First-principles data

Formula	Space group	System	Functional	Remark	Result
gas-phase dissociation MnCp(CO)2(PH3)⁺ → Mn(CO)2(PH3)⁺ + Cp	-	-	ωB97M-V//ωB97X-D3(BJ)	not checked against measurements; the double hybrid and the other functionals disagree	dissociation energy (T = 0 K) 3.35 eV
polar orthorhombic (Pca21) HfO2 with Mg on 6.25% of the cation sites and Mo on 6.25% of the cation sites	-	stress-free, one quasi-random Hf28Mg2Mo2O64 cell, uniform polarization reversal with the polar and spacer layers swapping roles	HSE06 on r²SCAN+rVV10 geometries	another path to the same state is lower	theoretical band gap (at the transition state) 3.5 eV
corundum (Al₂O₃)	-	defect pair of Al-site Hf and an O self-interstitial, charge +2, spin 1/2, about C1 symmetry, nucleus: Al with 6 O at 1.75 to 1.93 Å, 1.78 Å from the atom with the most spin	HSE06	the isotropic part lacks core polarization	isotropic hyperfine parameter a for ²⁷Al -24.4 MHz; b(²⁷Al) = (A∥ − A_iso)/2 0.96 MHz
heavily nitrogen-doped InP (F-43m, 1.2×10²¹ dopant atoms/cm³ on 6.25% of the phosphorus sites)	-	neutral dopants in a periodic supercell, lattice constants fixed at the undoped r2SCAN+rVV10 values, without SOC	TASK on r²SCAN geometries	not checked against measurements	shift with doping of the lowest-lying state of the split conduction band minimum (CBM) -0.712 eV; spectral weight of the lowest level formed by splitting of the conduction band edge Ec 73 %; doping-induced shift of the second-lowest level of the split conduction band edge 1.031 eV; CB-edge spectral weight in the 2nd-lowest split level 18 %
pristine (110) face of RuO₂	-	ordered monolayer of the thiol C12H26S (R-SH → RS* + H*, R = dodecyl, H* on a surface anion), molecular coverage 2.55 nm⁻², 1 per periodic cell	rev-vdW-DF2	not checked against measurements; r2SCAN+rVV10's magnetism here may be an artefact	work function of the bare surface 5.69 eV
amorphous mixed oxide of indium, gallium and zinc in the atomic proportions 3:2:1	-	Ga atom (bonded to 4 O at 1.81 to 1.88 Å), pristine, quenched model 3	r²SCAN with semicore states	such values missed their lab check; a learned potential made the glass; the sign means little, as η is near 1	⁷¹Ga NMR quadrupolar coupling parameter C_Q -13.6 MHz
heavily aluminum-doped ZnTe (F-43m, 1.1×10²¹ dopant atoms/cm³ on 6.25% of the zinc sites)	-	r2SCAN+rVV10-optimized lattice of the undoped material, ordered uncharged dopants	r²SCAN	the same calculation in HSE06 missed its lab check	SOC-induced change in the optical effective mass (undoped host, rigid-band approximation, same electron concentration) 1 %
gaseous MgCp(NEt2)	-	name: (cyclopentadienyl)(diethylamido)magnesium	binary-encounter-Bethe (BEB) theory on Hartree-Fock orbitals with an ωB97M-V threshold	not checked against measurements	σ_ion (total, electron impact, 8 eV) 0.271 Å²; σ_ion (total, electron impact, 10 eV) 1.22 Å²; σ_ion (total, electron impact, 12 eV) 2.50 Å²; σ_ion (total, electron impact, 15 eV) 4.90 Å²; σ_ion (total, electron impact, 20 eV) 10.5 Å²; σ_ion (total, electron impact, 30 eV) 18.7 Å²
MoC	No. 187	Mo-site Fe	optB86b-vdW on r²SCAN geometries	-	local magnetic moment on Fe 0 μB
monoclinic ZrO₂	-	defect pair of Zr-site Sr and Zr-site Ti, charge -2, atom: Sr with 7 O at 2.29 to 2.51 Å, part of the defect	PBEsol ΔSCF on r²SCAN geometries	such values missed their lab check, which had only other elements	ΔEB(Sr 3d) relative to Sr_Zr (q = -2) 0.34 eV
InGaZnO₄	No. 10	defect pair of Zn-site Li and O-site N, cation-ordered cell, O site with 2 Ga + 2 Zn neighbours and average bond length 2.03 Å, M = 1 μB at charge -1, M = 0 μB at charge -2	DD-r²SCAN	the pair isn't bound at some charges; such barriers missed their lab check, and real ones can be far lower	ΔEb for electron capture, q = -1 (classical, from potential energy curves along the configuration coordinate) 0.18 eV; Marcus-theory energy barrier to electron capture, initial charge -1 0.18 eV; Eb,p (classical, CC diagram, q = -2 before capture) 1.22 eV; Marcus activation energy for hole capture by the defect in charge state -2 0.81 eV
freestanding anatase (I41/amd) TiO₂ (101) slab with 6 cation layers	-	(2×1) slab cell, clean, 1 Sr-for-Ti substitution and 1 V_O per 39 Å² surface unit cell, dopants in the surface cation plane	PBEsol on r²SCAN+rVV10 geometries	not checked against measurements; includes a lasting rearrangement of the host	solution energy (taking up rock-salt SrO and giving off rutile TiO2) 0.128 eV per Sr; doping-induced shift of the dopant-side vacuum level relative to the far-side vacuum level -1.97 eV
monoclinic HfO₂	No. 14	defect pair of Hf-site Nb and a vacancy on the O sublattice, charge -2, spin 1/2, on the O site with 4 Hf at a mean 2.20 Å, about C1 symmetry, nucleus: O with 3 Hf at 2.12 to 2.15 Å and 1 Nb at 2.26 Å, 2.26 Å from the atom with the most spin	DD-PBE0 on HSE06 geometries	-	¹⁷O isotropic hyperfine coupling constant -2.00 MHz; electron–nuclear dipolar coupling constant T for ¹⁷O (A∥ = A_iso + 2T) -3.85 MHz; electric quadrupole interaction constant eQV_zz/h of O-17 -0.75 MHz; net spin within the atom's Voronoi cell 0.045 electrons
the reaction SiH3CH3* → SiH2CH3* + H* on Ru/Si-terminated CsCl-type RuSi(110) precovered with 6.2 CO per nm²	-	0.97 nm² cell	rev-vdW-DF2	not checked against measurements; it may split as it lands	reaction energy with each species adsorbed separately -0.27 eV
amorphous In-Ga oxide (In:Ga = 1:1)	-	11 O atoms (those within 4 Å of the defect) at an O vacancy (charge 0; the missing O was bonded to 2 In and 1 Ga; nearest metals Ga at 1.6 Å, In at 2.0 Å, In at 2.3 Å, In at 3.6 Å and In at 3.7 Å)	r²SCAN	not checked against measurements; a learned potential made the glass	average initial-state O 1s BE shift vs. the same atoms in the defect-free cell 0.05 eV
P21/c monoclinic Hf₀.₅Zr₀.₅O₂ with cation-site La (6.25%) and anion-site Cl (3.12%)	-	relaxed lattice parameters and positions (zero stress), one Hf₁₅Zr₁₅La₂O₆₂Cl₂ SQS, no configurational averaging	r²SCAN	not checked against measurements	tr(ε∞)/3 4.76
reaction Ni(CH₂CHCH₂)₂* → Ni(CH₂CHCH₂)(CH₂CHCH)* + H* on Ni-terminated δ-Ni₂Si(100) (axes b < a < c) precovered with 4.8 I per nm²	-	lateral cell area: 1.05 nm²	RPBE//rev-vdW-DF2	it binds differently on the clean surface	ΔETS relative to the clean surface (gas-phase reference for both) 2.94 eV
hydroxyl-terminated wurtzite ZnO(0001) with bridging OH at a surface density of 5.6 nm⁻²	-	Mo atom (bonded to 6 F, and to O of the surface) of intact adsorbed MoF6, coverage = 0.92/nm2	r²SCAN ΔSCF on r²SCAN+rVV10 geometries	not checked against measurements; the slab has an unscreened polarization field; partly dissociated, with a bond stretched by over 18%; a bond of the surface opens; less sure, as electrons probably drifted into a level that the hole pulls down; less sure for a transition metal in a compound	ΔBE(Mo 3d5/2) vs. gas-phase MoF₆ (reference Mo bonded to 6 F) -6.82 eV; Mo 3d5/2 BE shift due to final-state effects, referenced to Mo with 6 bonded F neighbors in MoF₆ vapor -2.29 eV
Al(N(CH₃)₂)2(Me-amd)(ads) on RuAl(110) (Al/Ru termination)	-	Me-amd: N,N'-dimethylacetamidinate	rev-vdW-DF2	this method missed its lab check on binding energies	adsorption Gibbs free energy ΔG_ads(T, p) at T = 200 °C and p = 10 Pa, harmonic approximation -0.85 eV; adsorption Gibbs free energy ΔG_ads(T, p) at T = 300 °C and p = 10 Pa, harmonic approximation -0.46 eV; adsorption Gibbs free energy ΔG_ads(T, p) at T = 400 °C and p = 10 Pa, harmonic approximation -0.08 eV
zinc blende GaAs	-	defect pair of Ga-site Be and a vacancy on the As sublattice, m = 1 μB (q = +1) and 0 μB (q = 0), metastable geometry for q = +1 and 0	r²SCAN	one charge is never the lowest (negative U); one charge would lose its carrier to a band	generalized coordinate change ΔQ, charge states +1/0 8.98 amu^½ Å; maximum displacement of any atom between the q = +1 and q = 0 geometries 0.79 Å
amorphous In-Zn mixed oxide with a molar In-to-Zn ratio of 1:1	-	In atom (with a share of the trapped electrons; neighbours O at 2.19, 2.23, 2.25, 2.36 and 2.62 Å; nearest metal Zn at 2.95 Å; 1.92 Å from the defect) at an O vacancy (charge 0; the missing O was bonded to 1 In and 3 Zn; nearest metals In at 1.9 Å, Zn at 2.0 Å, Zn at 2.3 Å, Zn at 2.4 Å and In at 2.9 Å)	r²SCAN	a learned potential made the glass; it may ionize in a larger cell	gain ΔNs in sphere-integrated s-state occupation, referenced to the same atom in the defect-free system 0.13
bare W(110) slab	-	surface W atom (bonded to 10 W, and to C of the adsorbate; level with the adsorbate-free surface's top heavy atom; one of 3 alike) beside reacted CF2 (split into CF (on W) and F (on W)), coverage = 0.88/nm2	PBEsol ΔSCF on r²SCAN+rVV10 geometries	its lab check passed, but had no case like this; other products may be lower	EB(W 4f7/2) (EF = 0, calibrated to one experimental line) 31.18 eV; W 4f7/2 core-level shift with respect to the substrate line -0.21 eV
Ga-terminated GaAs(001)/Al₂O₃ heterostructure	-	O atom (bonded to 2 Ga at 1.85 to 1.90 Å and 1 Al at 1.89 Å; 1.9 Å from the defect's centre; 0.1 Å into the amorphous Al2O3 from the interface) at a Ga dangling bond (backed by two As and one O) (charge +1; 1.1 Å into the GaAs from the interface) in a stack	r²SCAN ΔSCF on HSE06 geometries	atoms' shifts narrowly missed their lab check; one small model of the interface	O 1s XPS peak shift toward higher binding energy from the average position inside the amorphous Al₂O₃ before the defect is introduced -0.45 eV
amorphous In-Zn mixed oxide with a molar In-to-Zn ratio of 1:2	-	O atom (bonded to 2 In and 2 Zn; 2.72 Å from the defect) at interstitial H (charge +1; as a hydroxyl; nearest metals Zn at 2.5 Å, In at 2.6 Å, Zn at 2.6 Å, Zn at 2.6 Å and In at 3.0 Å)	LAK on r²SCAN geometries	such values missed their lab check; a learned potential made the glass; includes a lasting rearrangement of the glass	NQCC C_Q for ¹⁷O -1.83 MHz